| compound | symmetry | system | theory | remark | result |
|---|---|---|---|---|---|
| Ca2MgAu | P4/mmm | neutral Mg vacancy, 32-atom cell | r²SCAN | - | average nearest-neighbor outward relaxation at the defect site 0.024 Å; maximum host-atom displacement 0.226 Å |
| Mo₃S₃Se₂Te | P3m1 | neutral missing molybdenum atom (v_Mo) (next to 6 S), 36 atoms per supercell | HSE06+D3(BJ) | - | theoretical HOMO-LUMO gap 0.092 eV; total magnetization of the cell 2 Bohr magnetons; highest spin magnetic moment among all atomic sites 0.220 Bohr magnetons |
| Ag₆Zn₆Sn | C2/m | - | r²SCAN | doubtful: the cell's symmetry or starting geometry may have kept it from a lower structure | DOS near E_F (about ±0.4 eV) 0.251 states/eV per atom |
| Sn₄Si₁₂C₄Ge₁₁P | Cm | - | LDA | - | DOS near E_F (about ±0.4 eV) 0.127 states/eV per atom |